Calculated properties

We ran MACE-MPA-0 (machine-learned potential) on ZnCdO2 (space group P4/mmm) and found that its θD^el is 393.3 K. We ran MACE-MPA-0+D3(BJ) (machine-learned potential) on Ga5P4As (space group Cm) and found that its θD^el is 372.0 K. We ran DFT (PBEsol) on ZnCdMgO3 (space group Imm2) and found that its θD^el is 340.2 K and its hole effective mass (harmonic mean over directions) is 0.536 m_e. When HgCd3Se4 (space group P-43m) is calculated with WC, the θD^el is 157.1 K. When Rh3Hf3Si2Ge (space group P-6) is calculated with MACE-MPA-0 (machine-learned potential), the θD^el is 359.9 K. When InGa2AlO6 (space group R3) is calculated with DFT (PBEsol), the θD^el is 586.1 K. We ran DFT (PBE) on Rb2MgCaF6 (space group Fm-3m) and found that its θD^el is 391.7 K. We ran DFT (LDA) on zincblende SiGe (space group F-43m) and found that its θD^el is 454.6 K.